HSE run on monoclinic ZrO2, Ru_Zr defect, charge -3, spin 1/2, about C1 symmetry, nucleus: O with 2 Zr at 1.92 to 2.00 Å, 2.89 Å from the atom with the most spin (remark: this charge is never the stable one; the sign means little, as η is near 1) finished: ¹⁷O quadrupolar coupling constant C_Q = 1.29 MHz, asymmetry of the EFG tensor = 1
HSE06 on r2SCAN geometries run on amorphous In-Ga mixed oxide with a molar In-to-Ga ratio of 2:1, In atom (bonded to 6 O; 3.15 Å from the defect) at an O vacancy holding one H (charge -1; as H on metal; the missing O was bonded to 2 In and 1 Ga; nearest metals Ga at 1.5 Å, In at 2.0 Å, In at 2.6 Å, In at 3.2 Å and Ga at 3.2 Å) (remark: such values missed their lab check, which had only other elements; a learned potential made the glass; it may ionize in a larger cell; metals trap two of the electrons, and in HSE06 such forms are almost never as stable as charge +1) finished: C_Q (e²qQ/h) of ¹¹⁵In = 276 MHz
r²SCAN run on non-crystalline In–Ga–Zn oxide with [In]:[Ga]:[Zn] = 5:1:6, O atom (bonded to 3 In and 1 Zn; 3.97 Å from the defect) at interstitial H (charge +1; as a hydroxyl; nearest metals In at 2.5 Å, In at 2.6 Å, In at 2.7 Å, Ga at 2.7 Å and Zn at 3.0 Å) (remark: such values missed their lab check; a learned potential made the glass) finished: ¹⁷O quadrupole coupling constant (C_Q) = -2.35 MHz, asymmetry η_Q of the quadrupole coupling tensor = 0.80
r2SCAN on HSE06 geometries run on wurtzite GaN [P63mc, no. 186], Mn_Ga–S_N, charge 0, spin 5/2, about Cs symmetry, nucleus: Ga with 4 N at 1.91 to 1.96 Å, 3.22 Å from the atom with the most spin, mean of 2 alike (remark: the isotropic part lacks core polarization; in a test radical the isotropic part was over 25% off the all-electron value) finished: ⁶⁹Ga isotropic hyperfine coupling = 12.7 MHz, b(⁶⁹Ga) (axial hf term, A∥ = a + 2b) = 0.75 MHz
r2SCAN+rVV10 run on otherwise clean Si(001)-(2×1) surface, reaction F* + H* → HF(g) (recombinative desorption) at facing atoms of two dimer rows (Ge-F and Ge-H), 2.36 nm² cell (remark: this method missed its lab check on barriers; a state with two lone dangling bonds may have a lower, spin-polarized form) finished: forward reaction barrier, E_a,fwd = 1.89 eV, reverse reaction barrier relative to the adsorbed product state = 0.74 eV
RPBE//rev-vdW-DF2 run on CH on Al-terminated Al3Ti(110) with 10.7 N atoms per nm² preadsorbed, 1.4 nm² cell (remark: the same calculation in rev-vdW-DF2 missed its lab check on clean surfaces; the surface itself rearranges; the layer rearranges into a higher form than its reference, and a lower one may exist) finished: formation energy ΔE_f with respect to gaseous CH4 and H2 = 1.56 eV, change in adsorption energy relative to the clean surface (positive = weaker binding) = -0.10 eV
binary-encounter-Bethe (BEB) theory on G0W0 levels//ωB97X-D3(BJ) run on gaseous Rh(CO), name: carbonylrhodium (remark: not checked against measurements) finished: total electron-impact ionization cross section at 8 eV = 0.0438 Å², total electron-impact ionization cross section at 10 eV = 0.583 Å², total electron-impact ionization cross section at 12 eV = 1.56 Å², total electron-impact ionization cross section at 15 eV = 2.84 Å², total electron-impact ionization cross section at 20 eV = 4.92 Å², total electron-impact ionization cross section at 30 eV = 7.66 Å²
r²SCAN run on amorphous In-Ga mixed oxide with a molar In-to-Ga ratio of 1:2, O atom (neighbours Ga at 1.84 Å (which has 4 O), Ga at 1.86 Å (4 O), Ga at 1.99 Å (4 O); H at 2.28 Å; 2.28 Å from the defect) at an O vacancy holding one H (charge +1; as H on metal; the missing O was bonded to 3 Ga; nearest metals Ga at 1.7 Å, Ga at 1.9 Å, Ga at 2.2 Å, In at 3.2 Å and Ga at 3.7 Å) (remark: not checked against measurements; a learned potential made the glass; includes a lasting rearrangement of the glass; without the cell's charged background, about 0.2 eV higher per unit of positive charge; with the core hole its sign may differ) finished: initial-state O 1s core-level shift (CLS) from the mean O binding energy in the defect-free film = 0.57 eV, O 1s binding energy shift without final-state effects, relative to the same atom in the absence of the defect = 0.81 eV
r2SCAN+rVV10 run on clean Ge(100)-p(2×2) with buckled dimers, C atom (bonded to 3 H and C; 3.1 Å above the adsorbate-free surface's top heavy atom) of intact adsorbed AlEt3, coverage 0.78 per nm² (remark: at best metastable, as a reacted form is lower) finished: shortest C-H bond distance = 1.09 angstrom, longest C–H bond length = 1.10 angstrom, d_C-C = 1.53 angstrom
DD-RSH-CAM run on cubic AlGa3P4 [P-43m, no. 215], Sb_Ga defect, an ordered alloy finished: luminescence band width at 300 K for capture of a hole by the defect with charge +1 = 0.27 eV
RPBE//rev-vdW-DF2 run on reaction HI* → H* + I* on Ir(111) precovered with 1.9 (MeCp) per nm², 1.61 nm² cell (remark: any barrier to entering the layer is left out; the saddle is mainly another motion than the bond's breaking) finished: apparent activation energy relative to the gas-phase reactant = 0.56 eV
HSE run on zircon-type HfSiO4, Si_Hf defect, net spin 0 μB at charge 0 and 1 μB at charge -1 (remark: other motions may carry the capture; such barriers missed their lab check, and real ones can be far lower) finished: Marcus barrier height for hole trapping at the defect with charge -1 = 1.17 eV
r2SCAN+rVV10 run on clean m-HfO2(001), surface Hf atom (bonded to 4 O, and to O of the adsorbate; 0.9 Å below the adsorbate-free surface's top heavy atom) beside intact adsorbed H2O2, coverage 0.95 per nm² (remark: the surface is metastable, as it has a lower form; at best metastable, as a reacted form is lower; a bond of the surface opens) finished: shortest Hf-O bond distance = 1.91 angstrom, longest Hf–O bond length = 2.09 angstrom, surface–adsorbate Hf–O bond length = 2.19 angstrom
r2SCAN ΔSCF on r2SCAN+rVV10 geometries run on hydroxylated α-Al2O3 (0001) facet with bridge-bonded OH at a surface concentration of 15.3/nm², O atom (in C4H10AlO4; bonded to 2 O) of the adsorbed product of the step O-AlMe(OiPr)* + O3 → O-Al(OiPr)(OOOMe)* (earlier: AlMe2(OiPr) monomer binds at O-H and loses Me as CH4), coverage 0.73 per nm² (remark: its lab check passed, but had no case like this; the product may have lower forms) finished: initial-state contribution to the O 1s core-level shift relative to the substrate peak = 4.29 eV
RPBE//rev-vdW-DF2 run on SiH3 adsorbed on Si-terminated CoSi2(111) precovered with 2.7 Me-amd per nm², 1.49 nm² cell, Me-amd: N,N'-dimethylacetamidinate (remark: the same calculation in rev-vdW-DF2 missed its lab check on clean surfaces; the layer has a lower arrangement that the search missed; the clean surface's cell may differ in width) finished: change in adsorption energy relative to the clean surface (positive = weaker binding) = 0.04 eV
PBE0-D3(BJ)/SMD//B3LYP-D4 run on HF-mediated Si–N bond cleavage in the Si(NH2)2(OH)-NHSiH3 cluster model of SiN_x in water, 6 further explicit waters, etchant at 1 mol/L, an alternative to the lowest path found, associative path (remark: this method missed its lab check; rough, as a constrained structure stands in for a saddle; ωB97M-V's Si-N barriers are far below those from measured etch rates) finished: Gibbs energy of activation at 25 °C taken as the largest increase from the reactants or any preceding minimum = 44.6 kJ/mol
r2SCAN with HSE06 band edges run on ZrHfO4 [Cmmm, no. 65], W_Hf defect, in the growth that favours it most, with chemical potentials relative to the elements of 0 eV for W and -5.11 eV for Hf (remark: the host itself is unstable; the chemical potentials are unsure; not checked against measurements) finished: defect formation energy of the -4 charge state for E_F at the valence band edge = 20.39 eV
HSE06 on r2SCAN geometries run on 4H-SiC (P63mc) with Bi on 1.56% of the C sites (7.6×10²⁰ cm⁻³), periodic array of neutral dopants, site beside 4 Si (hexagonal), at the undoped r2SCAN lattice, site symmetry 3m, no spin-orbit coupling (remark: this method missed its lab check; another form is close in energy, and other methods may prefer it) finished: optical effective mass m*_opt from rigidly filling the undoped host's conduction band with as many electrons = 0.412 m_0, unscreened plasmon energy of the undoped host at matched electron density in the rigid-band approximation (RBA) = 1.59 eV
r²SCAN run on cubic Sc2O3, Mg_Sc–Mg_Sc, charge 0, on the Sc site with 6 O at 2.08 to 2.16 Å and the Sc site with 6 O at 2.12 Å (remark: such values missed their lab check) finished: initial-state O 1s BE shift vs. pristine bulk (one atom, 1.0 Å from defect center) = 2.13 eV, initial-state O 1s BE shift vs. pristine bulk (one atom, 1.9 Å from defect center) = 2.31 eV, initial-state contribution to the O 1s XPS binding-energy shift from the pristine crystal, averaged over 2 atoms 2.5 Å from the defect centre = -0.40 eV, oxygen 1s initial-state core-level shift (CLS) in binding energy with respect to the pristine crystal, for the one atom with the lower value among 2 inequivalent types 2.8 Å from the center of the defect = -0.19 eV, initial-state O 1s core-level binding energy shift relative to the pristine crystal for an atom 2.8 Å from the defect center (higher value of 2 inequivalent site types at that distance) = -0.13 eV, initial-state O 1s BE shift vs. pristine bulk (one atom, 2.9 Å from defect center) = -0.34 eV
DD-PBE0 on HSE06 geometries run on alpha-quartz SiO2, Al_Si–Sn_Si, charge +1, spin 1, about C1 symmetry, nucleus: O with 1 Al at 1.81 Å and 1 Sn at 2.05 Å, with the most spin (remark: HSE06, which gave the structure, may spread the hole too far) finished: ¹⁷O isotropic hyperfine coupling constant = -30.3 MHz, electron–nuclear dipolar coupling constant T for ¹⁷O (A∥ = A_iso + 2T) = -68.5 MHz, ¹⁷O quadrupolar coupling constant C_Q = -15.2 MHz, Voronoi atomic spin population ρ = 0.950 electrons
r2SCAN+rVV10 run on Si(110) terminated with one H per outermost Si atom, etch step (*Si)(*SiH)2SiBr + Br(g) → (*SiH)2SiBr2 + *Si• (Br• breaking the Si-Si back bond), 1.25 nm² cell (remark: the etchant has already bound at the start; the saddle may be that of another motion) finished: Si-Br separation at the saddle point (bond formed in the reaction) = 2.63 angstrom, Si–Si distance at the saddle point, bond broken by the reaction = 2.55 angstrom, lower-bound estimate of the imaginary harmonic frequency at the transition state = 86 cm⁻¹
HSE06 ΔSCF on r2SCAN+rVV10 geometries run on hydroxylated anatase TiO2(001) at a terminal OH coverage of 4.7 nm⁻², C atom (in C7H18NSi, which has no bond to the surface; bonded to 2 H, N and C; one of 2 alike) of reacted trimethyl(pyrrolidino)silane (turned into C7H18NSi (with H from the slab, with no bond to the surface)), coverage 0.78 per nm² (remark: not checked against measurements; the real surface's full reconstruction is left out; other products may be lower) finished: core-level C 1s binding-energy shift (relative to C bonded to 2 H, N and C in gaseous SiMe3(NC4H8)) = 1.04 eV
r2SCAN+rVV10 on rev-vdW-DF2 geometries run on (110) face of bare tungsten, ordered monolayer of the thiol C18H38S (R-SH → RS* + ½ H2, R = octadecyl), 3.54 molecules per nm², 1 per cell (remark: this kind of calculation missed its lab check; such changes were mostly too negative) finished: work function change upon coating = -2.24 eV
r²SCAN run on one additional F atom incorporated in an amorphous Hf41Si11N48 matrix, mean over cells, without zero-point energy (remark: not checked against measurements; for H in metallic glasses such barriers are mostly above the measured ones; a learned potential made the glass) finished: E_a for permeation from F2(g) per atom = -2.63 eV
HSE run on wurtzite AlN [P63mc], Ge on Al's site next to Zn on Al's site, charge +1, spin 1/2, about C1 symmetry, nucleus: Al with 4 N at 1.86 to 1.90 Å, 1.9 Å from the atom with the most spin (remark: the isotropic part lacks core polarization) finished: ²⁷Al principal hyperfine constant A_ii (smallest in magnitude) = -22.6 MHz, principal ²⁷Al hyperfine coupling of second-largest magnitude = -25.8 MHz, largest-magnitude principal value of the ²⁷Al hyperfine tensor = -26.5 MHz
HSE run on 4H-SiC [P63mc], Sc on Si's site next to interstitial O, 4H polytype, charge +1, spin 1, on the quasi-cubic site of Si, about C1 symmetry, nucleus: C with 3 Si at 1.85 to 1.88 Å and 1 Sc at 2.13 Å, 3.68 Å from the atom with the most spin (remark: the ground state is unsure) finished: smallest-magnitude principal component of the carbon-13 HFC tensor = 1.87 MHz, ¹³C hyperfine tensor eigenvalue with the second-largest absolute value = 2.24 MHz, largest-magnitude principal value of the ¹³C hyperfine tensor = 73.1 MHz, core-polarization contribution to the ¹³C isotropic hyperfine coupling constant = -27.5 MHz
r²SCAN run on amorphous In-Ga-Zn oxide (In:Ga:Zn = 2:1:2), In atom (bonded to 5 O; 3.22 Å from the defect) at interstitial H (charge +1; as a hydroxyl; nearest metals In at 2.6 Å, In at 2.7 Å, Ga at 2.7 Å, In at 2.8 Å and In at 3.0 Å) (remark: not checked against measurements; a learned potential made the glass; without the cell's charged background, about 0.2 eV higher per unit of positive charge; with the core hole its sign may differ) finished: initial-state In 1s core-level shift (CLS) from the mean In binding energy in the defect-free film = 0.08 eV, In 1s binding energy shift without final-state effects, relative to the same atom in the absence of the defect = 0.23 eV
ωB97M-V/C-PCM//B3LYP-D4 run on NH3-assisted hydrolysis of the Si–Si bond in the silicon cluster model Si(SiH3)2F-SiH3 in aqueous solution, 3 further explicit waters, etchant at 1 mol/L, associative path (remark: this method missed its lab check) finished: relative Gibbs energy of the pre-reactive complex (25 °C, separated reactants as zero) = 22.8 kJ/mol, ΔG_TS1 referenced to the separate reactants (Si–O bond making and H transfer, T = 25 °C) = 33.1 kJ/mol, Gibbs free energy of the first intermediate (adduct) relative to the separated reactants at 25 °C = 25.0 kJ/mol, Gibbs free energy ΔG at 25 °C of the second transition state, in which the Si–Si bond breaks, referenced to infinitely separated reactants = 50.3 kJ/mol, Gibbs free energy change at 25 °C from the separated reactants to the second intermediate, with the bond broken and a new group bonded to the central atom = 48.3 kJ/mol, Gibbs free energy of the product complex relative to the separated reactants at 25 °C = -73.6 kJ/mol
HSE run on an O vacancy with added N near the interface of amorphous SiO2 on amorphous InGaZnO4, 0.8 Å into the amorphous InGaZnO4 from interface 1 (remark: one site in one model) finished: net spin magnetic moment in charge state +5 = 0.00 μB, N–O bond length, the shortest bond of the N atom, in charge state +5 = 1.216 angstrom, IAO charge of the N atom, charge state +5 = 0.36 e
r2SCAN molecular dynamics run on monolayer WSe2, one impact of a neutral 5 eV H atom, incident along the normal, aimed at a point 0.1 Å from the highest W atom, on a line that passes 1.84 Å from Se at the top and 1.87 Å from Se at the top, slab at 0 K (remark: not checked against measurements; one trajectory, not a mean) finished: angle between the outgoing direction of the reflected H and the surface normal = 10 °, angular deflection of the scattered hydrogen from its initial direction = 170 °
r²SCAN run on amorphous In-Zn mixed oxide with a molar In-to-Zn ratio of 1:5, Zn atom (bonded to 4 O; 2.49 Å from the defect) at interstitial H (charge -1; as a hydroxyl; nearest metals Zn at 2.0 Å, Zn at 2.3 Å, Zn at 2.5 Å, Zn at 2.5 Å and Zn at 2.8 Å) (remark: not checked against measurements; a learned potential made the glass; it may ionize in a larger cell; metals trap two of the electrons, and in HSE06 such forms are almost never as stable as charge +1; without the cell's charged background, about 0.2 eV higher per unit of positive charge; with the core hole its sign may differ) finished: initial-state Zn 1s core-level shift (CLS) from the mean Zn binding energy in the defect-free film = 0.33 eV, Zn 1s binding energy shift without final-state effects, relative to the same atom in the absence of the defect = 0.39 eV
RPBE//r2SCAN+rVV10 run on bare TiN(100), reaction AlCl3 → AlCl2* + Cl* (dissociative adsorption), 1.16 nm² cell (remark: r2SCAN+rVV10 missed its lab check on barriers; its electronic state is in doubt) finished: E_a (relative to the adsorbed state) = 1.27 eV